DFT results

PBE+U gives MnFe₃P₄O₁₆ in Pm a calculated band gap on the k-point mesh, which may exceed the true gap (0 if below 0.1 eV) of 1.21 eV.

DFT (r2SCAN) gives Ba2Mn2CoF10 in C2/m a calculated band gap on the k-point mesh, which may exceed the true gap (0 if below 0.1 eV) of 1.89 eV.

DFT-PBE gives Dy2Mn12P7 in P-6 (remark: 4f levels left out) a calculated band gap on the k-point mesh, which may exceed the true gap (0 if below 0.1 eV) of 0.00 eV.

DFT-PBE predicts that Ni2SiGe2 in P63/mmc has a calculated band gap on the k-point mesh, which may exceed the true gap (0 if below 0.1 eV) of 0.00 eV.

DFT-PBE predicts that TmCr₆Sn₆ in Cmmm (remark: 4f levels left out) has a calculated band gap on the k-point mesh, which may exceed the true gap (0 if below 0.1 eV) of 0.00 eV.

PBE+U gives Mn₄VO₈ in C2/m a calculated band gap on the k-point mesh, which may exceed the true gap (0 if below 0.1 eV) of 0.80 eV.

DFT (r2SCAN) gives Co3SiO5 in Pmn21 a calculated band gap on the k-point mesh, which may exceed the true gap (0 if below 0.1 eV) of 0.85 eV.

DFT (r2SCAN) gives SrCo₄InO₇ in Cmc2₁ a calculated band gap on the k-point mesh, which may exceed the true gap (0 if below 0.1 eV) of 0.00 eV.

DFT (r2SCAN) gives grattarolaite (Fe3PO7) in R3m a calculated band gap on the k-point mesh, which may exceed the true gap (0 if below 0.1 eV) of 1.85 eV.

PBE+U gives BiMnCrO6 in P42nm a calculated band gap on the k-point mesh, which may exceed the true gap (0 if below 0.1 eV) of 0.19 eV.

DFT-PBE gives TmCo₄C in P6/mmm (remark: 4f levels left out) a calculated band gap on the k-point mesh, which may exceed the true gap (0 if below 0.1 eV) of 0.00 eV.

DFT (r2SCAN) predicts that Li₅Mn₃P₄O₁₆ in Pm has a calculated band gap on the k-point mesh, which may exceed the true gap (0 if below 0.1 eV) of 0.00 eV.

DFT-PBE gives NiCuCd4 in P6222 a calculated band gap on the k-point mesh, which may exceed the true gap (0 if below 0.1 eV) of 0.00 eV.

DFT (r2SCAN) gives InVO₂ in Fd-3m a calculated band gap on the k-point mesh, which may exceed the true gap (0 if below 0.1 eV) of 0.00 eV.

PBE+U gives Pb₃NiRhO₆ in R-3c a calculated band gap on the k-point mesh, which may exceed the true gap (0 if below 0.1 eV) of 0.00 eV.

DFT (r2SCAN) gives BaPrMn2O6 in P4/mmm (remark: 4f levels left out) a calculated band gap on the k-point mesh, which may exceed the true gap (0 if below 0.1 eV) of 0.00 eV.

DFT-PBE gives NdMn₄Al₈ in I4/mmm (remark: 4f levels left out) a calculated band gap on the k-point mesh, which may exceed the true gap (0 if below 0.1 eV) of 0.00 eV.

DFT-PBE predicts that Ti₅V₂Ag₂₁ in P-3m1 has a calculated band gap on the k-point mesh, which may exceed the true gap (0 if below 0.1 eV) of 0.00 eV.

PBE+U predicts that CsFeHfF7 in Cmcm has a calculated band gap on the k-point mesh, which may exceed the true gap (0 if below 0.1 eV) of 4.60 eV.

PBE+U gives CsNiSiO4 in P31c a calculated band gap on the k-point mesh, which may exceed the true gap (0 if below 0.1 eV) of 1.62 eV.

DFT-PBE predicts that Tb₂Fe₃MnGe₄ in P-4m2 (remark: 4f levels left out) has a calculated band gap on the k-point mesh, which may exceed the true gap (0 if below 0.1 eV) of 0.00 eV.

PBE+U predicts that EuGaSn in Cmcm has a calculated band gap on the k-point mesh, which may exceed the true gap (0 if below 0.1 eV) of 0.00 eV.

PBE+U gives SnCr₃O₇ in P2₁/m a calculated band gap on the k-point mesh, which may exceed the true gap (0 if below 0.1 eV) of 0.00 eV.

PBE+U predicts that Ba4MnNiO6 in Cc has a calculated band gap on the k-point mesh, which may exceed the true gap (0 if below 0.1 eV) of 2.29 eV.